Computed values

1. TiBAsO6 (Ima2, orthorhombic): HSE06 calculated band gap 5.41 eV
2. SbAsP2Se6 (P1, triclinic), nonmagnetic calculation: vdW-DF-cx calculated band gap 0.17 eV